Simulation summary

rev-vdW-DF2 predicts that the reaction MoF6(g) + 7/2 SiH4(g) → MoSi2(s) + 3/2 SiF4(g) + 7 H2(g) (remark: this method missed its lab check, putting depositions too far uphill) has an E_elec(products) − E_elec(reactants) of -8.10 eV, a reaction free energy ΔG(T = 200 °C, pi = 1 bar for each gas) of -10.16 eV, a reaction free energy ΔG(T = 300 °C, pi = 1 bar for each gas) of -10.55 eV and a reaction free energy ΔG(T = 400 °C, pi = 1 bar for each gas) of -10.95 eV. DFT-HSE06 predicts that N on O's site in amorphous In-Ga oxide (In:Ga = 1:2) (at an O site originally bonded to Ga at 1.89 Å, Ga at 2.10 Å, In at 2.21 Å, In at 2.24 Å) (remark: a learned potential made the glass; not checked against measurements, and a related check on crystals missed; a single hole may be bound too weakly; one site in one model) has an E_CBM - E(0/+1) of 0.58 eV, an E_CBM - E(-1/0) of 1.10 eV, an E(0/+1) - E_VBM of 2.19 eV and an E(-1/0) - E_VBM of 1.66 eV. ωB97M-V//PBE0-D3(BJ) predicts that the gas-phase reaction Zr(OMe)4 + HF → ZrF(OMe)3 + MeOH (remark: not checked against measurements) has a reaction enthalpy at 298 K of -49.7 kJ mol⁻¹, a reaction Gibbs free energy at 298 K and 1 bar of -57 kJ mol⁻¹, a reaction Gibbs free energy at 500 K and 1 bar of -64 kJ mol⁻¹ and a reaction Gibbs free energy at 700 K and 1 bar of -72 kJ mol⁻¹. DFT-HSE06 predicts that an As dangling bond, one As, one Ga and one In backbond, near the Al₂O₃/In₀.₅Ga₀.₅As(001) interface with As-terminated In₀.₅Ga₀.₅As (1.3 Å deep in In₀.₅Ga₀.₅As, measured from interface 2, its As-terminated (001) bottom face adjoining Al₂O₃) (remark: one site in one model; one charge is only metastable; this method failed its lab check on Si and SiC) has a thermodynamic charge-state transition energy (0/-1) from the valence band top of In₀.₅Ga₀.₅As of -0.17 eV. rev-vdW-DF2 gives the HfHCl adsorbate on the Hf/N-terminated HfN(100) facet a nearest surface N distance from adsorbate Hf of 2.06 Å, a shortest Hf(adsorbate)–Hf(surface) bond length of 3.08 Å, a nearest surface Hf distance from adsorbate Cl of 2.69 Å, a nearest surface Hf distance from adsorbate H of 2.03 Å, a Hf–Cl bond distance in the adsorbate of 2.47 Å and a Hf–H bond distance in the adsorbate of 1.98 Å. DFT-HSE06 predicts that silicon-site lithium in zinc blende GeSi has a Li–Ge nearest-neighbour bond length for charge +1 of 2.43 Å, a Li dopant offset from the lattice site at q = +1 of 0.89 Å, a Li–Ge nearest-neighbour bond length for charge 0 of 2.42 Å, a Li dopant offset from the lattice site at q = 0 of 0.37 Å, a Li–Ge nearest-neighbour bond length for charge -1 of 2.33 Å and a Li dopant offset from the lattice site at q = -1 of 0.23 Å. DFT-PBEsol predicts that Cu substituting for Ni at the Σ3 (112)[11̄0] symmetric tilt grain boundary in NiAl with the CsCl structure (solute coverage of one atom per 0.80 nm²) (remark: not checked against measurements) has an impurity segregation energy at the most favourable site with respect to a substitutional lattice site in bulk NiAl (negative = exothermic) of -0.14 eV. RPBE//rev-vdW-DF2 predicts that the dissociation of adsorbed SiI₃N(CH₃)₂ into adsorbed N(CH₃)₂ and SiI₃ on Si-terminated C49 TiSi₂(021) (lattice parameters a < c < b) (remark: only an estimate, as no saddle converged; the reactant is unbound in this method, so this means little) has a transition-state energy relative to the adsorbed reactant of 1.37 eV. RPBE on rescaled r2SCAN geometries predicts that a free-standing 0.94 nm thick (10-10) film of Ru (P63/mmc) (8 atomic layers, both faces Ru-terminated and cut 0.78 Å above the next layer, 300 K, current along [1-210]) (remark: not checked against measurements; functionals differ widely on its moments) has a G_ball/W (ΔEF = -0.2 eV) of 15.5 G₀/nm, a G_ball/W (ΔEF = -0.1 eV) of 15.4 G₀/nm, a G_ball/W (ΔEF = +0.1 eV) of 18.6 G₀/nm and a G_ball/W (ΔEF = +0.2 eV) of 19.9 G₀/nm. r2SCAN+rVV10 gives free-standing 2H-MoTe₂ monolayer with Mo at the Te site (remark: not checked against measurements) a formation energy when neutral (from bcc Mo and solid Te) of 4.10 eV, an E_f (q = 0, Mo-rich) of 3.76 eV and an E_f (q = 0, Te-rich) of 4.76 eV. transition-state theory on HSE06-D3(BJ)//r2SCAN+rVV10 predicts that the reaction C-H* + RuO4 → C-(RuO4·H)* on methylated a-SiO₂ (SiOCH model) with 2.8 Si-CH₃ and 1.4 OH per nm² (supercell area 1.45 nm², p_gas = 10 Pa) (remark: r2SCAN+rVV10 missed its lab check on sticking probabilities; a lower, reacted state exists; one patch of a glass that a learned potential made; the slab may have a lower form) has a lg(r_net / s⁻¹) per site, competing pathways excluded, T = 150 °C of -6.7, a lg(r_net / s⁻¹) per site, competing pathways excluded, T = 250 °C of -5.4, a lg(r_net / s⁻¹) per site, competing pathways excluded, T = 350 °C of -4.5 and a lg(r_net / s⁻¹) per site, competing pathways excluded, T = 450 °C of -3.9. TASK gives O vacancy in the vicinity of the a-InGa₃Zn₂O₈/a-HfO₂ interface (z = 0.2 Å into amorphous HfO₂, with z = 0 at interface 1) (remark: one site in one model; one charge is only metastable; includes a wider rearrangement of the stack; a lower structure may be missing; the same calculation in HSE06 missed its lab check) a defect level (+2/0) above EV of a-InGa₃Zn₂O₈ of 3.31 eV. r2SCAN+rVV10 predicts that the reaction AsH3(g) + CH3* → AsH2* + CH4(g) (exchange with a surface group; the molecule's H atom bonds to the surface group's C atom, and the rest of the molecule stays on the surface) at a surface Ga atom on otherwise clean GaAs(110) (a neighbouring As bears H, 1.35 nm² cell) has a d(H–C) at the TS (bond formed) of 1.53 Å, a d(As–H) at the TS (bond cleaved) of 1.82 Å, a d(Ga–C) at the TS (bond cleaved) of 2.17 Å and a lower bound on the imaginary frequency of the transition state of 1204 cm^-1. HSE06-D3(BJ)//r2SCAN+rVV10 gives the reaction Si-H* + MoCl5 → Si-Cl* + MoHCl4 on Si(100)-(2×1), with one H on each dimer atom (1.18 nm² cell) (remark: r2SCAN+rVV10 missed its lab check on barriers) a surface reaction barrier starting from the adsorbed state of 0.73 eV and an apparent barrier (transition state vs. separated reactants) of -0.26 eV. HSE06 ΔSCF on r2SCAN geometries gives a Ga atom (neighbours O at 1.85, 1.89, 1.91 and 2.28 Å; H at 1.59 Å; nearest metal Ga at 2.91 Å; 1.59 Å from the defect) at an O vacancy holding one H (charge +1; as H on metal; the missing O was bonded to 3 Ga; nearest metals Ga at 1.8 Å, Ga at 2.0 Å, Ga at 2.3 Å, Ga at 3.1 Å and Ga at 3.2 Å) in amorphous Ga2O3 (remark: not checked against measurements; a learned potential made the glass; without the cell's charged background, about 0.2 eV higher per unit of positive charge) a ΔBE(Ga 2p) relative to the Ga mean in the defect-free film of -0.38 eV. r2SCAN+rVV10 predicts that a free-standing Hf₀.₅Zr₀.₅O₂ slab (parent phase: tetragonal P42/nmc, orientation: (112), cation layers: 8) (clean (1×2) surface unit cell, Hf planes alternating with Zr planes, indexed to a 3.6 × 3.6 × 5.2 Å bulk cell) (remark: not checked against measurements; the film left that phase as it relaxed, and what it became depends on the search; the k-mesh can miss a band edge) has an ionisation potential averaged over the two faces of 5.84 eV, an electron affinity referenced to the mean vacuum level of the two surfaces of 1.82 eV and a calculated energy gap (counting any surface states) of 4.02 eV.